DFT results

LaRuNi in Imma, No. 74 by MGGAC => near-Fermi-level density of states (DOS, window half-width ≈ 0.2 eV) 0.708 states/eV per atom
SnSi3 in P-6m2, on the lattice of GeSi3 by optPBE-vdW => near-Fermi-level density of states (DOS, window half-width ≈ 0.2 eV) 0.124 states/eV per atom
Co3Si in P63/mmc, +3% biaxial strain in the (10-10) plane, other dimensions held by r²SCAN => near-Fermi-level density of states (DOS, window half-width ≈ 0.2 eV) 0.985 states/eV per atom, energy relative to the unstrained structure 34.51 meV per atom, average in-plane stress (tensile positive) 16.77 GPa
Sc3S4 in I4/mmm, +1.6% biaxial strain in the (100) plane by GGA-PBEsol => near-Fermi-level density of states (DOS, window half-width ≈ 0.2 eV) 0.272 states/eV per atom, energy relative to the unstrained structure 6.700 meV per atom, average in-plane stress (tensile positive) 3.365 GPa
W$_{3}$Cu$_{2}$Al$_{3}$ in P3m1, No. 156 by HSE06 => near-Fermi-level density of states (DOS, window half-width ≈ 0.2 eV) 0.403 states/eV per atom
BaAg$_{2}$Si$_{2}$ in I4/mmm, No. 139, +2% (110) biaxial strain, out-of-plane dimension fixed by optB88-vdW => near-Fermi-level density of states (DOS, window half-width ≈ 0.2 eV) 0.378 states/eV per atom, energy relative to the unstrained structure 7.921 meV per atom, average in-plane stress (tensile positive) 2.804 GPa
Si$_{2}$CGe in P6$_{3}$mc, No. 186 by HSE06 => near-Fermi-level density of states (DOS, window half-width ≈ 0.2 eV) 0.114 states/eV per atom
hexagonal vanadium disilicide by HISS => near-Fermi-level density of states (DOS, window half-width ≈ 0.2 eV) 0.318 states/eV per atom
HfTaTi$_{2}$N$_{4}$ in Pmm2, No. 25 by OFR2 => near-Fermi-level density of states (DOS, window half-width ≈ 0.2 eV) 0.426 states/eV per atom
Ir$_{2}$ZnAl in Fm-3m, No. 225 by OFR2 => near-Fermi-level density of states (DOS, window half-width ≈ 0.2 eV) 0.246 states/eV per atom, mean magnitude of the group velocity on the Fermi surface 9.712 10⁵ m/s
Y$_{2}$NiAg in Amm2, No. 38 by BLYP => near-Fermi-level density of states (DOS, window half-width ≈ 0.2 eV) 0.717 states/eV per atom, mean magnitude of the group velocity on the Fermi surface 4.002 10⁵ m/s
Pt2Mo-type VNi$_{2}$ by LDA => near-Fermi-level density of states (DOS, window half-width ≈ 0.2 eV) 0.852 states/eV per atom, mean magnitude of the group velocity on the Fermi surface 3.554 10⁵ m/s, direction-averaged Drude plasma frequency 5.449 eV, orientation-averaged ρλ product 6.568 10⁻¹⁶ Ω m²